First-principles data

| compound | space group | system | method | result |
|---|---|---|---|---|
| TaNbCN | Pma2 | 2 + 2 superlattice | PET-OMat-S (machine-learned potential) | shear modulus (Hill average) 148.0 GPa; Young's modulus (Hill average) 382.8 GPa; Poisson's ratio (Hill average) 0.293; longitudinal speed of sound in a polycrystal 6.697 km/s; transverse speed of sound in a polycrystal 3.622 km/s; elastic Debye temperature 540.5 K |
| orthorhombic CsCaYTe3 | Cmcm, No. 63 | - | MACE-MPA-0 (machine-learned potential) | formation energy -1.4 eV per atom |